Q: What does DFT-r2SCAN give for a (113) slab of Na4Pd2O (space group P4/nmm)?
A: The surface formation energy is 0.68 J/m².

Q: What does DFT-r2SCAN give for LiCu2Sn (space group P6_3/mmc)?
A: The bulk modulus B0 is 86 GPa.

Q: What does DFT-r2SCAN give for LiW3O8 (space group P-1)?
A: The bulk modulus B0 is 128 GPa.

Q: What does DFT-r2SCAN give for In3O3N (space group R3m) (temperature: 300)?
A: The lattice thermal conductivity along the most conductive direction at 300 K (BTE, r2SCAN) is 4.71 W/m·K, the isotopically pure average lattice thermal conductivity at 300 K (r2SCAN, BTE) is 4.49 W/m·K, the τ_4ph⁻¹/τ_tot⁻¹ for heat-carrying modes (r2SCAN-BTE, T = 300 K) is 21.3 %, the phonon mean free path at 50% cumulative lattice thermal conductivity at 300 K (BTE, r2SCAN) is 18.3 nm, the lattice contribution to the thermal conductivity along a at 300 K (Boltzmann transport, r2SCAN functional) is 4.71 W/m·K and the lattice contribution to the thermal conductivity along b at 300 K (Boltzmann transport, r2SCAN meta-GGA) is 4.71 W/m·K.

Q: What does r²SCAN+U give for CuHgF5 (space group C2/c)?
A: The mass per unit volume is 6.16 g/cm³ and the energy relative to competing phases is 13 meV atom⁻¹.

Q: What does AMSET without the carriers' screening of phonons (r²SCAN's bands fitted to HSE06's, with spin-orbit coupling) give for AgHgInSe3 (space group C222_1) (temperature: 600, bands: hse06, carriers: electrons, doping: 19)?
A: The n-type Seebeck coefficient S (10¹⁹ cm⁻³, 600 K, AMSET) is -165 μV K⁻¹, the (S²σ)_max (n-type, T = 600 K, AMSET) is 3.8 μW/(cm K²), the AMSET power factor at 600 K and optimal electron doping along the most favourable axis is 4.2 μW/(cm K²), the thermoelectric power factor (PF) anisotropy ratio, best/worst axis, with electron doping optimised for the best axis (AMSET, T = 600 K) is 1.3 and the peak n-type ZT at 600 K with an assumed lattice thermal conductivity is 0.19.

Q: What does DFT-HSE06 give for (OF2)(SF6) (space group P-1)?
A: The calculated energy band gap is 6.36 eV.

Task: estimate the DFT-r2SCAN result for ScHf7Os8 (space group Pm-3m).
Answer: mass per unit volume 17.20 g/cm³, energy relative to competing phases -4 meV atom⁻¹, cohesive energy (E_coh) 7.85 eV atom⁻¹ and DOS(EF) 0.15 per eV per atom